Computed values

Compound; Symmetry; Method; Density of states within about 0.2 eV of the Fermi energy [states/eV per atom]
Al3 Ge1 Na4; Pmm2, #25; MS0; 0.339